First-principles data

PBE+U run on CdZnBr4, two-dimensional crystal finished: E_vac − E_CBM = 3.52 eV
DFT-HSE06 run on AlPN2, two-dimensional crystal finished: E_vac − E_CBM = 3.97 eV
WC run on SnGeBi4Te8, two-dimensional crystal, +2% uniaxial strain along a shortest lattice vector finished: E_vac − E_CBM = 4.47 eV
HSE06@PBE run on W2SSe3, two-dimensional crystal (remark: doubtful) finished: E_vac − E_CBM = 3.18 eV
DFT-PBEsol run on WMoSe4, two-dimensional crystal finished: E_vac − E_CBM = 3.69 eV
DFT-PBE run on Sb2Se2Te, two-dimensional crystal, +1.5% uniaxial strain in its plane, at right angles to a shortest lattice vector finished: E_vac − E_CBM = 4.86 eV
WC run on SnSSe, two-dimensional crystal (remark: doubtful) finished: E_vac − E_CBM = 5.41 eV
DFT-r2SCAN run on Bi2InSbS6, two-dimensional crystal (remark: doubtful) finished: E_vac − E_CBM = 4.78 eV